* gas-phase dissociative ionization e⁻ + RuCp(SiH3)(CO)2 → Ru(SiH3)(CO)2⁺ (rearranged) + Cp + 2 e⁻: B2GP-PLYP-D3(BJ)//ωB97X-D3(BJ) (remark: not checked against measurements) thermodynamic energy threshold E_thr at 0 K 11.94 eV
* a-SiOCN (11 at.% H, Si₄₀O₄₀N₁₈C₁₀H₁₄ supercell), reaction Si-O + H2O → Si-OH + H-O of one molecule with one Si-O bond, for cleavage of one typical 1.66 Å bond between the Si under attack (bound to 2 O, 1 N, 1 C) and the departing O (bound to 2 Si, bond angle 120°): rev-vdW-DF2 on r²SCAN+rVV10 geometries (remark: barely checked against measurements; the glass is a bond-switching model; probably about 0.2 eV too low, to judge by coupled cluster on molecules; the attacked bond doesn't fully break) ΔE‡ (relative to the separated gas molecule and glass) 1.47 eV, activation barrier ΔE‡ referenced to the molecule's most stable precursor state at the bond 1.85 eV
* asymmetric 61.9° grain boundary (1 -5 5)/(-7 -1 1) (Σ17) in fcc Ir: RPBE (remark: not checked against measurements) grain boundary energy 1.16 J m⁻²
* (012)-oriented Ni₂Si surface (Pnma), outer planes as cut: Ni/Ni/Si/Si at depths of 0.0/0.1/0.3/0.5 Å, axes: 5.0 × 3.7 × 7.0 Å: rev-vdW-DF2 (remark: not checked against measurements) γ_surf 2.20 J m⁻²
* threefold-coordinated Si atom bonded to two O and one Si near the interface of SiO₂ on Si₀.₇₅Ge₀.₂₅(110) strained to the in-plane lattice constant of Si, 1.4 Å into the amorphous SiO2 from interface 1, total charge 0, reaction: Si• + NH3 → Si-NH2 + H: r²SCAN+rVV10 + transition-state theory with a kT/h prefactor (remark: one path at one site in one model; the released atom ends up bonded, not free; an end point may not be fully relaxed; more than one step, with one saddle converged; not checked against measurements) base-10 logarithm of the zero-point-corrected forward rate in s⁻¹ at 125 °C 10.8, base-10 logarithm of the zero-point-corrected forward rate in s⁻¹ at 400 °C 11.9
* a-Ta₂O₅ slab with 4.7 surface OH per nm², reaction O-H* + MoO2Br2 → O-MoOBr2(OH)*, in-plane cell area 1.27 nm²: ωB97M-V//r²SCAN+rVV10 (remark: r2SCAN+rVV10 missed its lab check on barriers; a higher saddle may lie on the way; includes a surface proton's move; one patch of a glass that a learned potential made; other bonds change too; the slab has a lower form) reaction barrier from the adsorbed state 0.35 eV
* amorphous Al2O3 with 7.2 OH per nm², reaction Si(nPr)Cl3 → SiC3H7Cl2* + Cl* (Si(nPr)Cl3 = trichloro(propyl)silane), 1.11 nm² cell: rev-vdW-DF2//r²SCAN+rVV10 (remark: not checked against measurements; one patch of a glass that a learned potential made; other bonds change too; the slab has a lower form) E(adsorbed products) − E(separated reactants), with the surface annealed -1.40 eV
* the gas-phase dissociative ionization e⁻ + FeBr(CO)2 → Fe(CO)2⁺ + Br + 2 e⁻: PBE0-D3(BJ)//ωB97X-D3(BJ) (remark: not checked against measurements; a ground state's spin is unsure) thermodynamic energy threshold E_thr at 0 K 10.10 eV
* electron-impact ion-pair formation from gas-phase GeH₂(NH₂) giving GeH(NH₂)⁺ and H⁻: PBE0-D3(BJ)//ωB97X-D3(BJ) (remark: not checked against measurements) thermodynamic energy threshold E_thr at 0 K 9.77 eV
* a-SiN:H with 20 at.% H (Si₄₄N₆₂H₂₆ model), reaction Si-N + NH3 → Si-NH2 + H-N of one molecule with one Si-N bond, for one representative 1.72 Å Si–N bond, attacked Si coordinated by 4 N, leaving N by 3 Si, at 123° and 147° to the breaking bond: transition-state theory on r²SCAN+rVV10 (remark: not checked against measurements; the glass is a bond-switching model; other bonds change too; the attacked bond doesn't fully break; no tunnelling or back reaction) lg A at 25 °C (prefactor A in s⁻¹, incl. ZPVE contribution) 13.0, decadic logarithm of the rate coefficient in s⁻¹ for a molecule in the site neighbouring the bond at 400 °C -18.2, decadic logarithm of the rate in s⁻¹, normalised per bond, with the dissolved molecules in equilibrium with 1 bar of gas at 400 °C -24.9, lg A at 400 °C (prefactor A in s⁻¹, incl. ZPVE contribution) 12.5, decadic logarithm of the rate coefficient in s⁻¹ for a molecule in the site neighbouring the bond at 900 °C -5.3, decadic logarithm of the rate in s⁻¹, normalised per bond, with the dissolved molecules in equilibrium with 1 bar of gas at 900 °C -12.3
* cubic SrTiO3 (Pm-3m), Hf on Ti's site, in the growth that favours it most, with chemical potentials relative to the elements of -9.84 eV for Hf and -8.87 eV for Ti: r²SCAN with HSE06 band edges (remark: not checked against measurements) E_form at the VBM (q = 0) 0.35 eV, formation energy with the Fermi level at midgap 0.35 eV
* non-crystalline InGaZnO₄ formed by cooling at 270 kelvin per picosecond, O atom (bonded to 1 In, 1 Ga and 1 Zn; 2.83 Å from the defect) at an O vacancy (charge 0; the missing O was bonded to 2 In and 1 Ga; nearest metals Ga at 1.6 Å, In at 1.7 Å, In at 2.5 Å, In at 3.5 Å and In at 3.5 Å): r2SCAN (remark: such values missed their lab check; a learned potential made the glass) C_Q (e²qQ/h) of ¹⁷O 5.35 MHz, quadrupolar asymmetry parameter η_Q 0.36
* gaseous CrO2F2⁺, doublet, cation of: difluorodioxochromium: ωB97X-D3(BJ) Cr(center)–O(ligand) distance 1.583 angstrom, Cr(center)–F(ligand) distance 1.648 angstrom, ∠F–Cr–F 115 deg, bond angle ∠(F–Cr–O) 111 deg, ∠O–Cr–O 97 deg
* wurtzite GaN, interstitial nitrogen adjacent to an aluminum-on-gallium substitution, charge -1, C1 symmetry, local vibrational mode: the 8th highest of 8, in a phonon gap: r2SCAN KE(N)/KE(mode) for N at 1.93 Å from defect Al (lower ratio of 2 such atoms) 0.04, normalised kinetic energy distribution (KED) weight of the Ga atom contributing less to the mode out of 2 nearby 0.02, angle between the c axis and the displacement of the defect Al atom 23 deg
* ytterbium-doped Hf₀.₅Zr₀.₅O₂, monoclinic P21/c polymorph, 12.5% cation-site substitution, 3.12% of O sites vacant as compensation, no applied stress, one SQS realization with cell contents Hf₁₄Zr₁₄Yb₄O₆₂: r²SCAN+rVV10 average effective coordination number of Yb 6.5, mean bond length of ytterbium atoms 2.232 angstrom, average effective coordination number of Hf 6.5, mean bond length of hafnium atoms 2.118 angstrom, average effective coordination number of Zr 6.6, mean bond length of zirconium atoms 2.137 angstrom
* insertion TaBr₅(g) + SiH₂(g) → Ta(SiH₂Br)Br₄(g): ωB97X-D3(BJ) (remark: the bond is only partly broken in the product) Δ_rS(298 K, 1 bar) -157.4 J/(mol K), zero-point energy correction to the reaction enthalpy 17.2 kJ mol⁻¹